Simulation summary

Within r2SCAN meta-GGA, Sc5Si2Sb2 (Cmce) is found to have a cell volume per atom of 22 Å³/atom.

Within r2SCAN meta-GGA, LaFeRhGe2 (I-4m2) is found to have a cell volume per atom of 19 Å³/atom.

Ag1 Ba1 Mg2 Pt1 (I4mm) was studied in r2SCAN meta-GGA, where its cell volume per atom equals 25 Å³/atom.

Ir1 Mo1 Nb1 Rh1 (Pmmm) was studied in r2SCAN meta-GGA, where its cell volume per atom equals 15 Å³/atom.

Au3 Ga6 La2 (P$\bar{6}$2m) was studied in r2SCAN meta-GGA, where its cell volume per atom equals 21 Å³/atom.

Ga3 Pd4 Sr2 Zn1 (P$\bar{4}$m2) was studied in r2SCAN meta-GGA, where its cell volume per atom equals 20 Å³/atom.

Within r²SCAN+rVV10, K2 Pm1 S4 Sm1 (P2/m) is found to have a cell volume per atom of 27 Å³/atom.

Within r2SCAN meta-GGA, Ni4AuSe8 (F-43m) is found to have a cell volume per atom of 20 Å³/atom.